First-principles data

When Zn on the Si site (Zn_Si) in wurtzite-derived beryllium silicon nitride (1 in every 8 substituted) is calculated with DFT-r2SCAN, the net spin moment of the cell is 2 μB and the largest spin moment on one atom is 0.370 μB. When Ga on the Si site (Ga_Si) in Pt₅AgSi (space group P4/mmm, #123) (1 in every 4 substituted) is calculated with optB86b-vdW, the density of states within about 0.4 eV of the Fermi level is 0.754 states/eV per atom. When Ag₂SnSTe₂(1 0 0) (space group Cmc2₁, #36) (film 19.9 angstroms in thickness) is calculated with DFT-HSE06, the mean distance to the nearest neighbour is 2.600 Å, the distance between the film's outermost nuclei is 18.18 Å and the shortest distance between two atoms is 2.504 Å. We ran DFT-HSE06 on the (001) surface of VW2Si6 (space group C222) (19.3 Å film) (remark: doubtful: it includes the strain energy of another functional's geometry) and found that its surface energy is 2.4 J/m². We ran r2SCAN+SOC on the (11-20) surface of Ba2In6Sn (space group P-3m1) (13.5 Å film) and found that its work function is 3.7 eV. When the (11-20) surface of ScInN2 (space group P3m1) (3.6 Å film) is calculated with HISS, the ionization potential is 5.5 eV. When Ba4N2HI (space group R-3m) is calculated with DD-r2SCANH, the theoretical widest gap near the Fermi level is 2.408 eV and the theoretical gap between filled and empty levels is 2.408 eV. When Y₃NiGa₃Si₂(10-10) (space group P-62m, #189) (film 17.6 angstroms in thickness) is calculated with HSEsol, the density of states within about 0.2 eV of the Fermi level is 0.347 states/eV per atom. When Ge on the In site (Ge_In) (site 1 of 4) in In₂AlAs₃ (space group P1, #1) (1 in every 12 substituted) is calculated with PET-OMAD-S (machine-learned potential), the substitution energy is 0.5 eV. When CaMg₅Ga₂(1 0 0) (space group Immm, #71) (film 10.1 angstroms in thickness) is calculated with BLYP, the work function is 2.5 eV. When Si on the P site (Si_P) (next to 4 Ga) in Ga₄Al₂N₃P₃ (space group P2, #3) (1 in every 6 substituted) is calculated with DFT (LDA) (remark: doubtful: it includes the strain energy of another functional's geometry), the substitution energy is 2.0 eV. We ran DFT-r2SCAN on BaMnS₂O₈ (space group R-3, #148) and found that its largest spin moment on one atom is 4.465 μB. When GdCuOSe (space group P4/nmm, #129) is calculated with DFT-PBEsol, the formation energy is -2.0 eV per atom. We ran DFT-PBEsol on Te on the P site (Te_P) in TiNi₄P₂ (space group P4₂/mnm, #136) (1 in every 8 substituted) and found that its substitution energy is 2.6 eV. We ran optB88-vdW on a sheet of TaWS3Te (space group Cm) (1 layer) (remark: doubtful) and found that its work function is 5.7 eV. We ran DFT-r2SCAN on the (11-20) surface of PtNi2Cu3 (space group P-6m2) (3.9 Å film) and found that its net magnetic moment is 0.3 μB per atom. We ran PET-MAD-S 1.6 (machine-learned potential) on Ti₅AlPb₂ (space group I4/mcm, #140) and found that its volume is 19 Å³ per atom. We ran HSE12s on LaOH(1 1 0) (space group F-43m, #216) (film 11.9 angstroms in thickness) and found that its theoretical band gap is 4.2 eV. We ran DFT-r2SCAN on KRhSe2 (space group R-3m) and found that its volume is 23 Å³ per atom. We ran DFT-r2SCAN on a neutral Cl vacancy (site 1 of 3) in TlZnCl3 (space group Cc) (30-atom cell) and found that its mean outward shift of the defect site's first shell of neighbours is -0.394 Å and its largest shift of a host atom is 1.206 Å. We ran r2SCAN+D3(BJ) on neutral interstitial N (Nᵢ) in TaNb₂Ir (space group P4₂/mmc, #131) (cell size N_atoms = 32) (remark: doubtful: this method may have relaxed the cell to another structure than the given one) and found that its density of states within about 0.4 eV of the Fermi level is 0.580 states/eV per atom. We ran r2SCAN+SOC on WIr₈(0 0 1) (space group I4/mmm, #139) (film 5.8 angstroms in thickness) and found that its work function is 5.3 eV. We ran DFT-r2SCAN on TiIrAl₅ (space group P4/mmm, #123) and found that its lattice constant a is 4.141 Å and its lattice constant c is 6.590 Å. We ran DFT-r2SCAN on Pd on the Pt site (Pd_Pt) (site 1 of 2) in TiAl3-type VPt₃ (1 in every 24 substituted) and found that its substitution energy is 0.1 eV. When Ge on the Ag site (Ge_Ag) in 2H delafossite silver aluminate (1 in every 8 substituted) is calculated with DFT-HSE06, the theoretical gap between filled and empty levels is 0.000 eV. We ran DFT-r2SCAN on Sc5SiSe5 (space group C2/m) and found that its volume is 22 Å³ per atom. When Ge on the B site (Ge_B) (next to 4 As) in B₄PAs₂Sb (space group R3m, #160) (1 in every 16 substituted) is calculated with DFT-PBEsol, the theoretical gap between filled and empty levels is 0.000 eV. We ran DFT-PBEsol on a (001) surface slab of ScSe₂ (~10 Å thick, outermost Se replaced by Te) and found that its electron affinity is 4.0 eV. We ran DFT-r2SCAN on Nb₆Cu₇(10-11) (space group R-3m, #166) (film 8.4 angstroms in thickness) and found that its surface energy is 2.3 J/m². When ZrFeH (space group Pmma) is calculated with SOGGA11, the density of states within about 0.4 eV of the Fermi level is 0.611 states/eV per atom, the spin polarisation near the Fermi level is 14.48 % and the largest spin moment on one atom is 1.133 μB. We ran DFT-PBEsol on Si on the Ga site (Si_Ga) (site 1 of 2) in Ga₄Al₃P₇ (space group Imm2, #44) (1 in every 8 substituted) and found that its theoretical widest gap near the Fermi level is 1.200 eV and its theoretical gap between filled and empty levels is 0.000 eV. We ran rVV10 on a 2D sheet of 4H(a)-tantalum diselenide (3-layer) and found that its cleavage energy is 0.5 J/m².